interstitial H in amorphous In-Ga oxide (In:Ga = 1:2) (180-atom sample no. 6) was studied in DD-PBE0 + transition-state theory with r2SCAN prefactors (remark: a learned potential made the glass; the activation energy is too high, to judge by measurements), where its base-10 logarithm of the diffusivity prefactor D0 in cm²/s in the +1 charge state, 100–400 °C equals -2.0.